Simulation summary

r2SCAN+rVV10 gives La₄N₂Cl in No. 166 a computed band gap Eg of an isolated single layer of 0.00 eV. optB86b-vdW predicts that Bi4As2Se3 in P-3m1 has a computed band gap Eg of an isolated single layer of 0.47 eV.